DFT results

[SevenNet-0 (machine-learned potential)] BiRuO3 in R3m (remark: doubtful: it relaxed to a cell whose proportions differ from the given one's by over 8%): ΔHf = -0.90 eV atom⁻¹
[GW (G0W0 from PBEsol)] Hf3ZrO8 in P-42m, under biaxial strain of -3.6% in the (001) plane: theoretical Eg = 5.96 eV
[PBE0@PBE] LiBiO3 in R-3c, in the unit cell of LiNbO3: theoretical lowest direct bandgap = 3.031 eV; vs experimental value: unstrained LiBiO3 (Pccn): optical gap = 1.7 eV (diffuse reflectance)
[SevenNet-l3i5 (machine-learned potential)] Cs4F2ICl in P4/mnc: VRH shear modulus G = 3.36 GPa, polycrystalline Young's modulus (Hill) = 9.17 GPa, highest Γ-point phonon frequency of the simulation cell = 194.8 cm-1, total energy with respect to the P4/m-ordered phase = 12.68 meV/atom, Hill-averaged Poisson ratio = 0.363
[DFT (PBE)] Cd2InVAs4 in I-4: atomic volume = 27.2 A^3/atom
[PBE+D3(BJ)] GaAlB2N4 in P-6m2, at 4 GPa: conduction-band effective mass = 0.58 mₑ
[DFT (PBEsol)] MgZnSeTe in R3m: lowest ω_opt(Γ) (< 0 if imaginary) = 37.28 cm-1
[DFT (PBEsol)] MgZn2S3 in P3m1 (remark: without LO-TO splitting): ω_max(Γ) = 379 cm-1